Computed values

Calculations on Cu on the Rh site in ZrRhAs (No. 62) (25% Cu substitution) with PBEsol+DMFT yield a largest lasting moment of a d shell in the paramagnet of 0.043 μB and a largest instantaneous moment of a d shell of 1.191 μB.

With PBEsol+DMFT, we obtain for a neutral In-on-Ti antisite in Ti2Pt2InSb (I-42d) (24-atom cell) a largest lasting moment of a d shell in the paramagnet of 0.163 μB and a largest instantaneous moment of a d shell of 1.608 μB.

Calculations on SrFeO₆I (112̄0) (No. 149) (10.4 Å slab) with PBEsol+DMFT (remark: not the ground state) yield a largest lasting moment of a d shell in the paramagnet of 3.811 μB and a largest instantaneous moment of a d shell of 3.927 μB.

Calculations on CrCuAl (001) (No. 129) (8.4 Å slab) with PBEsol+DMFT yield a largest lasting moment of a d shell in the paramagnet of 0.282 μB, a largest instantaneous moment of a d shell of 1.973 μB and a mass enhancement of the quasiparticles of 1.275.

Calculations on CaRhGeSi₂ (100) (No. 107) (6.2 Å slab) with PBEsol+DMFT yield a largest lasting moment of a d shell in the paramagnet of 0.042 μB, a largest instantaneous moment of a d shell of 1.126 μB and a mass enhancement of the quasiparticles of 1.021.

Calculations on a neutral In vacancy in Cu2InO4 (I41/a) (28-atom cell) with PBEsol+DMFT yield a largest lasting moment of a d shell in the paramagnet of 0.114 μB and a largest instantaneous moment of a d shell of 0.838 μB.

With PBEsol+DMFT, we obtain for ordered MnAs₀.₅Sb₀.₅ (No. 187) a largest lasting moment of a d shell in the paramagnet of 2.663 μB and a largest instantaneous moment of a d shell of 3.019 μB.

Calculations on Ni₃AgAl₄ (No. 123) with PBEsol+DMFT yield a largest lasting moment of a d shell in the paramagnet of 0.045 μB, a largest instantaneous moment of a d shell of 0.933 μB and a mass enhancement of the quasiparticles of 1.117.

With PBEsol+DMFT, we obtain for Ti₃Pd₂ (No. 123) a largest lasting moment of a d shell in the paramagnet of 0.369 μB, a largest instantaneous moment of a d shell of 1.697 μB and a mass enhancement of the quasiparticles of 1.285.

With PBEsol+DMFT, we obtain for a neutral O vacancy (site 4 of 6) in Bi₄V₂O₁₁ (No. 2) (34 atoms per supercell) a largest lasting moment of a d shell in the paramagnet of 0.062 μB and a largest instantaneous moment of a d shell of 1.516 μB.

Calculations on Pd₆BBi₂ (111) (No. 225) (4.8 Å slab) with PBEsol+DMFT yield a largest lasting moment of a d shell in the paramagnet of 0.012 μB, a largest instantaneous moment of a d shell of 0.713 μB and a mass enhancement of the quasiparticles of 1.024.

With PBEsol+DMFT, we obtain for MnGa₄ (No. 166) a largest lasting moment of a d shell in the paramagnet of 0.662 μB and a largest instantaneous moment of a d shell of 1.987 μB.

With PBEsol+DMFT, we obtain for Mn₃Fe₂Co₂ (112̄0) (No. 166) (6.1 Å slab) a largest lasting moment of a d shell in the paramagnet of 3.248 μB and a largest instantaneous moment of a d shell of 3.492 μB.

Calculations on a neutral Mn vacancy in BaMn₂As₂O (No. 123) (24 atoms per supercell) with PBEsol+DMFT yield a largest lasting moment of a d shell in the paramagnet of 3.764 μB and a largest instantaneous moment of a d shell of 3.913 μB.

With PBEsol+DMFT, we obtain for Pd on the Cu site in 2H-copper aluminum oxide (No. 194) (1/8 substitution) a largest lasting moment of a d shell in the paramagnet of 0.068 μB and a largest instantaneous moment of a d shell of 0.562 μB.

With PBEsol+DMFT, we obtain for F on the O site (site 4 of 6) in aluminum niobate (No. 3) (1/24 substitution) a largest lasting moment of a d shell in the paramagnet of 0.844 μB and a largest instantaneous moment of a d shell of 1.493 μB.

Calculations on SrPdZnGa₂ (No. 119) with PBEsol+DMFT yield a largest lasting moment of a d shell in the paramagnet of 0.016 μB and a largest instantaneous moment of a d shell of 0.653 μB.

With PBEsol+DMFT, we obtain for BaRhTeO₆ (112̄0) (No. 149) (7.8 Å slab) a largest lasting moment of a d shell in the paramagnet of 0.506 μB and a largest instantaneous moment of a d shell of 1.324 μB.

With PBEsol+DMFT, we obtain for Hf substituting for Au in TiAu4 (I4/m) (25% Hf) a largest lasting moment of a d shell in the paramagnet of 0.293 μB and a largest instantaneous moment of a d shell of 1.677 μB.

Calculations on a neutral Sb vacancy (6-fold site) in potassium vanadium antimonide (No. 191) (27 atoms per supercell) with PBEsol+DMFT yield a largest lasting moment of a d shell in the paramagnet of 0.331 μB and a largest instantaneous moment of a d shell of 1.908 μB.

Calculations on Ta₂NbAsP₂ (010) (No. 38) (10.0 Å slab) with PBEsol+DMFT yield a largest lasting moment of a d shell in the paramagnet of 0.042 μB, a largest instantaneous moment of a d shell of 1.712 μB and a mass enhancement of the quasiparticles of 1.020.

With PBEsol+DMFT, we obtain for MgCuS₂ (112̄0) (No. 156) (3.8 Å slab) a largest lasting moment of a d shell in the paramagnet of 0.096 μB, a largest instantaneous moment of a d shell of 0.495 μB and a mass enhancement of the quasiparticles of 1.073.

With PBEsol+DMFT, we obtain for Ag on the Ru site in Zr₂RuPd (No. 123) (1/8 substitution) a largest lasting moment of a d shell in the paramagnet of 0.087 μB and a largest instantaneous moment of a d shell of 1.484 μB.

Calculations on Hf₃PdCu₂Zn₃ (No. 189) with PBEsol+DMFT yield a largest lasting moment of a d shell in the paramagnet of 0.006 μB, a largest instantaneous moment of a d shell of 0.700 μB and a mass enhancement of the quasiparticles of 1.001.

With PBEsol+DMFT, we obtain for C40 chromium disilicide (No. 180) a largest lasting moment of a d shell in the paramagnet of 0.053 μB and a largest instantaneous moment of a d shell of 1.808 μB.

Calculations on SrRhBi (No. 11) with PBEsol+DMFT yield a largest lasting moment of a d shell in the paramagnet of 0.059 μB, a largest instantaneous moment of a d shell of 1.080 μB and a mass enhancement of the quasiparticles of 1.087.

With PBEsol+DMFT, we obtain for Li on the Zn site in Ni₂ZnAl₂ (No. 127) (25% Li substitution) a largest lasting moment of a d shell in the paramagnet of 0.024 μB and a largest instantaneous moment of a d shell of 0.908 μB.

Calculations on manganese tetraboride (No. 58) with PBEsol+DMFT yield a largest lasting moment of a d shell in the paramagnet of 0.430 μB, a largest instantaneous moment of a d shell of 1.787 μB and a mass enhancement of the quasiparticles of 1.845.

With PBEsol+DMFT, we obtain for Mo on the Ta site (site 1 of 2) in 6R-tantalum disulfide (1/8 substitution) a largest lasting moment of a d shell in the paramagnet of 0.608 μB and a largest instantaneous moment of a d shell of 1.865 μB.

Calculations on ZrFe₃Ge₂ (No. 194) with PBEsol+DMFT yield a largest lasting moment of a d shell in the paramagnet of 2.451 μB and a largest instantaneous moment of a d shell of 2.686 μB.

Calculations on Hf₆VC₇ (No. 12) with PBEsol+DMFT yield a largest lasting moment of a d shell in the paramagnet of 0.225 μB and a largest instantaneous moment of a d shell of 1.744 μB.

With PBEsol+DMFT, we obtain for a neutral Cu interstitial in vanadium(III) chloride (No. 162) (24 atoms per supercell) a largest lasting moment of a d shell in the paramagnet of 2.201 μB and a largest instantaneous moment of a d shell of 2.425 μB.